Simulation summary

Q: What does LDA give for the Pt2GeSn (100) surface in Pmmn, No. 59 (t_film = 7.9 Å)?
A: The workfunction is 4.93 eV.

Task: estimate the r2SCAN+rVV10 result for the CoNi2Te2 (010) surface in Ibam, No. 72 (t_film = 20.7 Å) (remark: doubtful: it includes the strain energy of another functional's geometry).
Answer: surface energy 0.63 J/m2

Q: What does MACE-MPA-0+D3(BJ) (machine-learned potential) give for Hg2ZnO3 in Cmc21?
A: The lowest ω_opt(Γ) (< 0 if imaginary) is 28.65 cm^-1.

Q: What does N12 give for Na_{Ca} in CaAgCu4 in F-43m, No. 216 (1-in-4 replacement)?
A: The density of states within about 0.4 eV of the Fermi energy is 0.341 states/eV per atom.

Q: What does PBEsol+SOC give for the CoCrAs2 (100) surface in Pmn21, No. 31 (t_film = 3.5 Å) (remark: doubtful: it includes the strain energy of another functional's geometry)?
A: The surface energy is 1.04 J/m2.

Task: estimate the MACE-MPA-0 (machine-learned potential) result for neutral V_{Ir} (site 1 of 2) in Zr2MnIr2NiAl2 in P-4m2, No. 115 (32-atom supercell, elemental reference states).
Answer: E_form 2.10 eV

Q: What does PBEsol give for RbH2OF in Pnma, No. 62?
A: The volume is 13.8 Å³/atom.

Q: What does HSE06 give for the Zn2HfO4 (010) surface in Pbam, No. 55 (t_film = 4.8 Å)?
A: The computed energy gap is 4.53 eV.

Q: What does PBEsol give for P_{S} (site 1 of 2) in a sheet of Pt3TeS4Se (1-in-16 replacement)?
A: The substitution energy is 0.99 eV.

Q: What does PBEsol give for As_{S} (site 2 of 3) in NaAlP2S6 in Fdd2, No. 43 (1-in-24 replacement)?
A: The net spin magnetic moment per cell is 1 μ_B and the largest single-site spin moment (m_max) is 0.328 μ_B.

Q: What does r²SCAN give for the YRhNiB2C (100) surface in I-4m2, No. 119 (t_film = 7.2 Å)?
A: The surface energy is 2.35 J/m2.

Task: estimate the B1WC result for Ag2S3 in Fdd2, No. 43.
Answer: computed largest gap near E_F 1.925 eV and computed E_gap (HOMO-LUMO) 1.925 eV